crystal & method & remark & log10 k_b (s⁻¹ per site, unit coverages) at 300 °C \\
\hline
the reaction MoCp2Cl2* + BH2* → MoCp2Cl* + BH2Cl* on Mo(110) & harmonic transition-state theory on optB88-vdW//rev-vdW-DF2 & the same calculation in rev-vdW-DF2 missed its lab check on barriers; an adsorbate's ring lies on the surface, and has nearly left its metal; further bonds break past the saddle & -14.9 \\